Task: estimate the LAK on r2SCAN geometries result for the 108 O atoms in Ga₂O₃ in the amorphous state (melt-quench model no. 5, without defects) (remark: such values missed their lab check; a learned potential made the glass).
Answer: ¹⁷O C_Q magnitude averaged over all sites 4.87 MHz, mean abs(C_Q) of ¹⁷O (6 sites, O–metal CN = 2) 5.09 MHz, mean abs(C_Q) of ¹⁷O (94 sites, O–metal CN = 3) 5.05 MHz and mean abs(C_Q) of ¹⁷O (8 sites, O–metal CN = 4) 2.54 MHz